Simulation summary

Crystal, System, Method, Remark, ¹⁷O C_Q [MHz]
amorphous InGaZnO4 of low density (5.53 g/cm³), "O atom (bonded to 2 In and 2 Zn at 1.98 to 2.20 Å), defect-free, quenched sample 7", r2SCAN with semicore states, such values missed their lab check; a learned potential made the glass, 1.26